Simulation summary

MACE-MPA-0+D3(BJ) (machine-learned potential) gives a sheet of W2Se3Te (+2% biaxial strain in its plane) an energy relative to the unstrained structure of 11.31 meV/atom and a mean in-plane 2D stress (positive = tensile) of 2.707 N/m.

PET-OMAD-S (machine-learned potential) gives monoclinic AlGa4InP6 (space group Cm) (biaxially strained by +0.5% in the (100) plane) an energy relative to the unstrained structure of 0.495 meV/atom and an average in-plane normal stress (+ tensile, − compressive) of 0.752 GPa.

GFN1-xTB (tight binding) gives trigonal Al5GaP3As3 (space group P3m1) (biaxially strained by +1% in the (0001) plane) an energy relative to the unstrained structure of 1.883 meV/atom and an average in-plane normal stress (+ tensile, − compressive) of 1.369 GPa.

PET-OMat-S (machine-learned potential) gives monoclinic AlGaO3 (space group Cm) (biaxially strained by +2% in the (100) plane) an energy relative to the unstrained structure of 6.447 meV/atom and an average in-plane normal stress (+ tensile, − compressive) of 4.882 GPa.

PET-OMAD-S (machine-learned potential) predicts that orthorhombic ZrO2 (space group Pca2_1) (+1% (001) biaxial strain, out-of-plane dimension fixed) has an energy relative to the unstrained structure of 3.476 meV/atom and an average in-plane normal stress (+ tensile, − compressive) of 4.824 GPa.

PET-OMat-S (machine-learned potential) predicts that rhombohedral BiFe2AsO6 (space group R3) (+3% (0001) biaxial strain, out-of-plane dimension fixed) has an energy relative to the unstrained structure of 15.57 meV/atom and an average in-plane normal stress (+ tensile, − compressive) of 6.058 GPa.

revPBE+D3(BJ) gives tetragonal SnZnCu2S4 (space group I-42m) (+1.6% [001] uniaxial strain, lateral dimensions fixed) an energy relative to the unstrained structure of 1.524 meV/atom and a σ (uniaxial, tension positive) of 1.591 GPa.

PET-OMat-S (machine-learned potential) predicts that orthorhombic AlGaInSb3 (space group Imm2) (biaxially strained by -1% in the (100) plane) has an energy relative to the unstrained structure of 1.791 meV/atom and an average in-plane normal stress (+ tensile, − compressive) of -0.887 GPa.

r2SCAN predicts that SD-Li2PNO2 (biaxially strained by +1% in the (010) plane) has an energy relative to the unstrained structure of 1.288 meV/atom and an average in-plane normal stress (+ tensile, − compressive) of 2.145 GPa.

PBEsol gives alpha-YbH2 (-1% [100] uniaxial strain) (remark: 4f levels left out) an energy relative to the unstrained structure of 0.252 meV/atom and a σ (uniaxial, tension positive) of -0.662 GPa.

PBE predicts that tetragonal VBi2AsO8 (space group I-4) (biaxially strained by -0.8% in the (110) plane) has an energy relative to the unstrained structure of 1.032 meV/atom and an average in-plane normal stress (+ tensile, − compressive) of -1.508 GPa.

PET-OMat-S (machine-learned potential) gives a 2D form of MoTe2 (isotropic in-plane strain of +3%) an energy relative to the unstrained structure of 20.14 meV/atom and a mean in-plane 2D stress (positive = tensile) of 2.776 N/m.

WC predicts that trigonal Na6S5O (space group P3) (+2% [1-100] uniaxial strain) has an energy relative to the unstrained structure of 0.945 meV/atom and a σ (uniaxial, tension positive) of 0.740 GPa.

PET-OMAD-S+D3(BJ) (machine-learned potential) gives a sheet of GaS (+1.5% uniaxial strain in its plane, at right angles to a shortest lattice vector, other dimensions held) an energy relative to the unstrained structure of 1.575 meV/atom and a σ2D (uniaxial, tensile positive) of 1.250 N/m.

GFN1-xTB (tight binding) gives orthorhombic Ge5Si (space group Imm2) (biaxially strained by +0.75% in the (001) plane) an energy relative to the unstrained structure of 0.894 meV/atom and an average in-plane normal stress (+ tensile, − compressive) of 0.793 GPa.

PET-OMAD-S+D3(BJ) (machine-learned potential) gives KMo3S3 (space group P63/m) (-0.5% biaxial strain in the (0001) plane) an energy relative to the unstrained structure of 0.226 meV/atom and an average in-plane normal stress (+ tensile, − compressive) of -0.394 GPa.